Calculated properties

TASK on r²SCAN geometries predicts that BAs:Si (F-43m, N_Si = 5.7×10²⁰ cm⁻³, 1.56% of As sites) (periodic array of neutral dopants, at the undoped r2SCAN lattice, no spin-orbit coupling) (remark: the same calculation in HSE06 missed its lab check) has an optical effective mass of the undoped host at the same hole concentration in the rigid-band approximation of 0.292 m0 and an unscreened plasma frequency ħω_p (rigid-band model of the undoped host, same hole density) of 1.64 eV. r2SCAN gives a nearest-neighbor B_Al–V_Al pair in wurtzite aluminium nitride (charge -2, C1 symmetry, atom: the defect's B, with 4 N as neighbours) a maximum eigenvalue of the atom's 3×3 on-site Hessian block (all other atoms frozen) of 20.2 eV/Å², a second-largest eigenvalue of the single-atom Hessian (all other atoms frozen) of 16.1 eV/Å² and an on-site IFC (softest axis, other atoms fixed) of 12.1 eV/Å². RPBE + harmonic transition-state theory on rescaled r²SCAN geometries and vibrations gives interstitial S diffusion in titanium (Ti) (P63/mmc, hexagonal) (in the fastest direction, within the (001) plane, under 1 bar of S2, as if the solution stayed dilute and no compound formed) (remark: not checked against measurements; beyond the dilute limit, so only a formal value) a log10 permeability in atoms/(m·s) at 100 °C of 30.5, a log10 permeability in atoms/(m·s) at 400 °C of 24.8 and a log10 permeability in atoms/(m·s) at 800 °C of 22.2. HISS predicts that a nearest-neighbor Ca_Ga–V_O pair in beta-gallium sesquioxide (C2/m, monoclinic) (on the O site with 3 Ga neighbours at a mean 1.91 Å and the Ga site with 6 O neighbours at a mean 2.00 Å, net spin 1 μB at charge 0 and 0 μB at charge -1, in a metastable form at charge -1) (remark: one charge is never the lowest (negative U); the host also self-traps holes; from an extrapolated curve; such barriers missed their lab check, and real ones can be far lower) has a classical hole-capture energy barrier from the crossing of the configuration-coordinate curves, initial charge -1 of 1.03 eV. DD-r²SCAN gives the Tc_Ge defect in rutile germanium(IV) oxide (P42/mnm, tetragonal) (net spin 2 μB at charge +1 and 3 μB at charge 0) (remark: such values missed their lab check) an emission bandwidth at 0 K for electron capture by a center of charge +1 of 0.64 eV. HSE06 (partly with r²SCAN force constants) + T-matrix and Boltzmann transport predicts that the S_O defect in α-aluminum(III) oxide (charge +4, S relaxed off the site, like an interstitial beside a vacancy, no free-carrier scattering, 1e20 defects/cm³, averaged over directions) (remark: the same calculation in r2SCAN missed its lab check on dopants that give free carriers; the defect's scattering is probably a little low) has a κL (300 K, boundary MFP 20 nm) of 9.00 W/m-K, a κL (300 K, boundary MFP 100 nm) of 13.2 W/m-K and a κL (300 K, boundary MFP 1000 nm) of 18.8 W/m-K. LAK on r²SCAN geometries predicts that an O atom (bonded to 1 Ga and 3 Zn; 3.96 Å from the defect) at an O vacancy (charge +2; the missing O was bonded to 4 Zn; nearest metals Zn at 2.1 Å, Zn at 2.6 Å, Zn at 2.7 Å, Zn at 2.8 Å and Zn at 3.4 Å) in gallium zinc oxide (amorphous, 1 Ga per 5 Zn) (remark: such values missed their lab check; a learned potential made the glass) has a ¹⁷O quadrupolar coupling constant C_Q of 2.41 MHz. transition-state theory with Eckart tunneling on ωB97M-V//ωB97X-D3(BJ) gives the gas-phase reaction TaBr3Cl2 + HCl → TaBr2Cl3 + HBr (remark: this method missed its lab check on rates) a log10 of the reaction efficiency k/k_coll at 100 °C in the high-pressure limit of -6.7, a log10 of the reaction efficiency k/k_coll at 200 °C in the high-pressure limit of -6.1, a log10 of the reaction efficiency k/k_coll at 300 °C in the high-pressure limit of -5.7 and a log10 of the reaction efficiency k/k_coll at 400 °C in the high-pressure limit of -5.4. HSE06 predicts that a near-interface N dangling bond back-bonded to two Al and one Ga for SiO2 on polar Al0.25Ga0.75N faces (0.8 Å into the Al0.25Ga0.75N from interface 2, the N face, (000-1), of Al0.25Ga0.75N against SiO2, total charge 0, reaction: N-H + H′2 → N-H′ + HH′) (remark: one path at one site in one model; not checked against measurements) has a forward activation energy of 1.55 eV, a reverse barrier of 1.55 eV and a ΔE_rxn of 0.00 eV. RPBE on r²SCAN geometries predicts that interstitial Sb in NbB2 (P6/mmm) (remark: not checked against measurements; it pushes an atom of B off its site) has a dissolution energy of Sb, referenced to bulk Sb of 13.41 eV. r2SCAN predicts that a Ga atom (bonded to 4 O at 1.83 to 1.88 Å) in amorphous indium gallium zinc oxide with an atomic ratio of In:Ga:Zn = 1:3:6 (defect-free, quenched sample 5) (remark: such values missed their lab check; a learned potential made the glass) has a ⁷¹Ga QCC (C_Q) of -15.9 MHz and a quadrupolar asymmetry of 0.29. DD-r²SCAN predicts that a nearest-neighbor Hf_In–V_Ga pair in indium gallium zinc oxide (InGaZnO4) (P2/m, monoclinic) (with its cations ordered, on the In site with 6 O neighbours at a mean 2.19 Å, net spin 2 μB at charge 0 and 1 μB at charge -1) (remark: one charge is never the lowest (negative U); from an extrapolated curve; such barriers missed their lab check, and real ones can be far lower) has a classical electron trapping barrier from configuration-coordinate potential energy curves, defect charge 0 before capture of 0.17 eV and a classical hole-capture energy barrier from the crossing of the configuration-coordinate curves, initial charge -1 of 0.22 eV.